| crystal | space group | system | functional | remark | result |
|---|---|---|---|---|---|
| trigonal BaTiTeO6 | P-31c | - | r2SCAN | - | square root of the per-axis mean-square displacement (MSD) of Ba at 298 K 0.099 Å; square root of the per-axis mean-square displacement (MSD) of Ti at 298 K 0.085 Å; square root of the per-axis mean-square displacement (MSD) of Te at 298 K 0.073 Å; square root of the per-axis mean-square displacement (MSD) of O at 298 K 0.098 Å |
| ErAsTe | Pnma | at 300 K | r2SCAN | - | percentage ratio of third-order to harmonic forces under classical thermal sampling 16; 100 × τ_4ph⁻¹/τ_total⁻¹ for heat-carrying modes 5; 100 × κC/(κP + κC) 2 |
| monoclinic SrBi2O4 | C2/m | hole carriers | r2SCAN+SOC | - | Seebeck coefficient (1e+18 cm⁻³ doping, 900 K) 786 μV/K; Seebeck coefficient (1e+19 cm⁻³ doping, 900 K) 588 μV/K; Seebeck coefficient (1e+20 cm⁻³ doping, 900 K) 389 μV/K; Seebeck coefficient (1e+21 cm⁻³ doping, 900 K) 191 μV/K |
| Y3O2F5 | Pnma | at 300 K | r2SCAN | - | upper cut-off frequency enclosing 50% of the integrated spectral thermal conductivity κ(ω) 68 1/cm; upper cut-off frequency enclosing 90% of the integrated spectral thermal conductivity κ(ω) 183 1/cm |
| tetragonal Ag2NiVS4 | P-42m | - | r2SCAN | - | volume 23.7 Å^3/atom |
| ZnNi4O5 | C2/m | at 600 K | r2SCAN+U | - | intragranular κ_lat along the a axis (grain size 100 nm) 5.6 W m⁻¹ K⁻¹; phonon thermal conductivity in the b direction inside one 100 nm grain 6.2 W m⁻¹ K⁻¹; c-axis κph within one 100 nm crystallite 5.5 W m⁻¹ K⁻¹ |
| ZnGaAlTe3Se | P1 | holes | r2SCAN+SOC | - | peak relaxation-time-normalized power factor at 300 K 7.5 ×10¹⁰ W/(m K² s); peak relaxation-time-normalized power factor at 600 K 25 ×10¹⁰ W/(m K² s); peak relaxation-time-normalized power factor at 900 K 43 ×10¹⁰ W/(m K² s) |
| tetragonal Ba2Sr2P2O | I4/mmm | - | r2SCAN+SOC | The undoped crystal's own electrons and holes change the coefficient by 10 μV/K or more up to 10¹⁸ per cm³ at 900 K, and the second set's often at heavier doping and lower temperature too. Those values hang on the gap, and on giving electrons and holes the same relaxation time. r2SCAN usually makes a gap too narrow. HSE06 gives these bands a gap of 1.19 eV | undoped electrical conductivity over relaxation time at 600 K 0.00081 ×10¹⁸ per Ω m s; undoped electrical conductivity over relaxation time at 900 K 0.027 ×10¹⁸ per Ω m s |
| tetragonal germanium | P43212 | - | r2SCAN+SOC | The undoped crystal's own electrons and holes change the coefficient by 10 μV/K or more up to 10¹⁸ per cm³ at 600 K and up to 10¹⁹ at 900 K, and the second set's often at heavier doping and lower temperature too. Those values hang on the gap, and on giving electrons and holes the same relaxation time. r2SCAN usually makes a gap too narrow. HSE06 gives these bands a gap of 0.93 eV | undoped electrical conductivity over relaxation time at 600 K 0.014 ×10¹⁸ per Ω m s; undoped electrical conductivity over relaxation time at 900 K 0.25 ×10¹⁸ per Ω m s |
| triclinic SrNi2(PO4)2 | P-1 | - | r2SCAN+U | - | average vibrational frequency of the strontium atoms 131 1/cm; average vibrational frequency of the nickel atoms 213 1/cm; average vibrational frequency of the phosphorus atoms 639 1/cm; average vibrational frequency of the oxygen atoms 514 1/cm |
| tetragonal GaTiSbO6 | P42nm | - | r2SCAN | - | mean LO phonon frequency ωLO 84 meV |
| monoclinic Ca3Ga2P4 | C2/c | conduction electrons | HSE06+SOC | - | peak relaxation-time-normalized power factor at 300 K 23 ×10¹⁰ W/(m K² s); peak relaxation-time-normalized power factor at 600 K 43 ×10¹⁰ W/(m K² s); peak relaxation-time-normalized power factor at 900 K 55 ×10¹⁰ W/(m K² s) |